Calculated properties

crystal & symmetry & case & method & remark & result \\
\hline
an isolated pair of neutral K and Re atoms & - & lowest electronic state found, the interaction energy over the bare nuclei's repulsion & scalar-relativistic r²SCAN & not checked against measurements & screening function at r = 0.7 Å 0.0210; screening function at r = 0.8 Å 0.0144; screening function at r = 0.9 Å 0.00997 \\
(Mg, Hf)-codoped w-Al0.67Sc0.33N with Mg on 2.08% and Hf on 2.08% of cation sites & - & 0 GPa, one Al30Sc16HfMgN48 quasirandom supercell, spatially uniform +P to −P switching through P6_3/mmc & LDA & the same calculation in r2SCAN+rVV10 missed its lab check; real films switch at far lower fields & Ec,int from the path's maximum slope, forward direction 6.8 MV/cm; intrinsic coercive field from max. dE/dP along the path, backward switching 6.0 MV/cm \\
InGaZnO4 & P2/m & Ge_i diffusion, with its cations ordered, path: the lowest for long-range travel along one line, charge +2 & HSE06 & a rival form or path lies close; not checked against measurements & migration volume ΔVm = ∂Em/∂P 4.2 Å3; ∂Em/∂ε_biax in the (001) plane, tensile strain positive 15 meV/%; strain sensitivity of the diffusion (migration) barrier, ∂Em/∂ε, uniaxial stress along [100], tension positive -8 meV/% \\
gaseous RhH(PF3)2 & - & name: hydridobis(trifluorophosphine)rhodium & ωB97X-D3(BJ) & - & vibrational zero-point energy 0.782 eV \\
(001) face of bare monoclinic WO3 & - & ordered monolayer of the carboxylic acid C7H6O2 (R-COOH → RCOO* + H*, R = phenyl, H* on a surface anion), molecules packed at 3.69 per nm², 2 to a cell & optB88-vdW on rev-vdW-DF2 geometries & this kind of calculation missed its lab check; such changes were mostly too negative; protons moved, so the layer isn't quite the equation's product & ΔΦ (vacuum level shift, no band bending) -2.37 eV \\
benzene adsorbed on Si(100)-(2×1), with one H on each dimer atom & - & molecular adsorbate, areal density 0.85 nm⁻² & RPBE-D3//r²SCAN+rVV10 & not checked against measurements & adsorption energy E_ads (negative = exothermic) -0.29 eV \\
MgO & Fm-3m & Ga_i center, at the energy minimum of the migration path & PBEsol & a rival form or path lies close; not checked against measurements & charge-state +1 relaxation volume, Fermi level pinned to the valence band edge 29.9 Å3; ΔV_rel (q = +1, EF = EC) 39.7 Å3 \\
water-induced Si–O bond scission in aqueous SiF3-OSi(OH)3 (a molecular model of SiO2) & - & neat H₂O, associative path, 3 added explicit H₂O & r²SCAN-D4/SMD//B3LYP-D4 & this method missed its lab check & ΔG‡ at 25 °C (maximum rise in G from the reactants or any prior minimum) 22.9 kJ/mol; log10 of the pseudo-first-order Eyring rate constant per bond in s⁻¹ at 25 °C in pure water 8.8 \\
Ba-doped SrTiO3 perovskite (3 Ba replacing Sr per 4 f.u.) & - & lowest arrangement found, (001) film at -3% biaxial strain, space group P4mm, pseudocubic axes a ≤ b, single domain at 0 K and fixed strain & LDA & the same calculation in r2SCAN+rVV10 missed its lab check; for one orientation of the dopants; the cell is polar, so this may be a frozen ferroelectric's response; r2SCAN+rVV10 missed a lab check of how strain shifts anatase's soft mode; omits the quantum motion that keeps real SrTiO3 non-polar & electric-field-induced polarisation at 1 MV/cm along the softer of the two film-normal directions 2.14 μC/cm2; electrostatic energy density stored at 1 MV/cm in the dielectrically softer direction along the film normal 1.07 J/cm³ \\
SiClF3 adsorbed on Ni/Si-terminated NiSi(010) (axes b < a < c) & - & - & optB88-vdW//rev-vdW-DF2 & the same calculation in rev-vdW-DF2 missed its lab check on binding energies & Gibbs free energy change on adsorption (harmonic) at 200 °C and 10 Pa 0.82 eV; Gibbs free energy change on adsorption (harmonic) at 300 °C and 10 Pa 1.04 eV; Gibbs free energy change on adsorption (harmonic) at 400 °C and 10 Pa 1.27 eV \\
zinc-blende SiGe & F-43m & Ga on Si's site next to a vacancy of Si, an ordered alloy, net spin 0 μB at charge -1 and 1 μB at charge -2 & HSE06 & the same atoms are lower as another defect; the spin is unsure; the pair isn't bound at some charges; from an extrapolated curve; such barriers missed their lab check, and real ones can be far lower & classical barrier for electron capture at charge state -1 (configuration-coordinate diagram) 0.14 eV \\
conversion of adsorbed NH2 and adsorbed oxygen into adsorbed NH and adsorbed OH on Co(0001) & - & - & RPBE//rev-vdW-DF2 & not checked against measurements & ΔE_rxn (species adsorbed separately) -0.05 eV \\
gas-phase silylation reaction Si(CH3)4 + Si2H6 → CH3Si(CH3)2SiH3 + SiH3CH3 & - & - & transition-state theory with Eckart tunneling on PW6B95-D3(BJ)//ωB97X-D3(BJ) & not checked against measurements & decadic logarithm of the reaction rate constant in cm³ per molecule per second at 100 °C in the high-pressure limit -61.5; decadic logarithm of the reaction rate constant in cm³ per molecule per second at 200 °C in the high-pressure limit -51.6; decadic logarithm of the reaction rate constant in cm³ per molecule per second at 300 °C in the high-pressure limit -45.1; decadic logarithm of the reaction rate constant in cm³ per molecule per second at 400 °C in the high-pressure limit -40.5 \\
the gas-phase dissociation GaCl2(NH2) → GaCl2 + NH2 & - & - & r²SCAN-D4//ωB97X-D3(BJ) & not checked against measurements & bond dissociation energy (BDE) at 0 K 3.46 eV \\
gas-phase reaction SnH3(iBu) → SnH3 + iBu & - & - & PBE0-D3(BJ) & - & interatomic distance from tin to the carbon atom of the leaving ligand in the reactant 2.154 Å; summed Wiberg-Mayer bond order to the departing ligand 0.91; k_rel (relaxed force constant) of the bond undergoing dissociation 206 N/m; Bader charge of the leaving ligand in the reactant -0.33 e; bond snapping energy (electronic, unrelaxed fragments) 311 kJ/mol \\
monoclinic As2Se3 & - & P_i center & r²SCAN+rVV10 & - & nearest-neighbor P-Se distance (charge state +3) 2.36 Å; nearest-neighbor P-Se distance (charge state +1) 2.25 Å; nearest-neighbor P-Se distance (charge state 0) 2.15 Å; nearest-neighbor P-Se distance (charge state -1) 2.20 Å; nearest-neighbor P-As distance (charge state -3) 2.31 Å \\
Mo & Im-3m & S on Mo's site at the 1/2⟨111⟩ edge dislocation, Burgers vector 1/2⟨111⟩, line along ⟨112⟩, glide plane (110), one defect per 7.7 Å of line & PBEsol & - & distance between S and its closest neighboring atom in the bulk 2.55 Å; Löwdin atomic charge on S (bulk) -0.05 e \\
N(CH3)3 adsorbed on Ru(0001) & - & - & rev-vdW-DF2 & this method missed its lab check & E_ads (negative if bound) -1.30 eV; formation energy referenced to gas-phase CH4, NH3 and H2 1.32 eV \\
gaseous TaCl2Br3 & - & name: tribromodichlorotantalum & ωB97X-D3(BJ) & - & length of the shortest bond between central Ta and ligand Cl 2.267 Å; longest Ta–Cl distance from the central atom to a ligand 2.309 Å; length of the shortest bond between central Ta and ligand Br 2.414 Å; longest Ta–Br distance from the central atom to a ligand 2.460 Å; minimum bond angle θ(Br–Ta–Br) 90 °; maximum Br-Ta-Br angle 119 ° \\
zinc blende InP & F-43m & Y_In center, neutral point defects, number density 1·10²⁰ cm⁻³ & r²SCAN + T-matrix and Boltzmann transport & this method missed its lab check & kL (T = 200 K) 38.7 W m-1 K-1; kL (T = 400 K) 21.5 W m-1 K-1; kL (T = 600 K) 14.7 W m-1 K-1 \\
SiH3(NMe2) adsorbed on bare TiN(111), ending in Ti & - & coverage 1.08 per nm², intact & r²SCAN+rVV10 & the slab's magnetism is unchecked; the slab's magnetism is probably much exaggerated; at best metastable, as a reacted form is lower in r2SCAN+rVV10 & net charge of the adsorbed species by Bader partitioning -1.33 e; change in work function on adsorption (ΔΦ) -0.70 eV; modulus of the adsorbate's Hirshfeld-projected spin magnetic moment 0.27 Bohr magnetons \\
amorphous SiO2 surface bearing 4.1 OH groups per nm² & - & (benzene)(1,3-cyclohexadiene)ruthenium adsorbed on a full inhibitor layer of acetic acid (bound by AcOH + OH* → C2H3O2* + H2O; 3.4 per nm²), cell footprint 1.45 nm², gas pressure set to 10 Pa & transition-state theory on r²SCAN+rVV10 & not checked against measurements; one patch of a glass that a learned potential made; the slab has a lower form; with estimated vibrations & log10(θ) at adsorption-desorption equilibrium for the intact molecule, 250 °C, reactions ignored -7.7 \\
2H-WS2 & - & Si_W center & r²SCAN+rVV10 & this charge state isn't settled & Bader charge on Si for defect charge state q = 0 2.32 e \\
β-Si3N4(0001) with 6.0 NH2 and 6.0 NH per nm² & - & C atom (in C8H10O2Ru; bonded to 2 H, C and Ru; one of 2 alike) of the adsorbed product of the step Ru(dmbd)(CO)3 → Ru(dmbd)(CO)2* + CO (dmbd = 2,3-dimethylbutadiene), coverage 0.67 per nm² & r²SCAN ΔSCF on r²SCAN+rVV10 geometries & its lab check passed, but had no case like this; the product may have lower forms & C 1s XPS binding energy referred to the vacuum level of the surface before adsorption and calibrated to a single measured peak 287.75 eV \\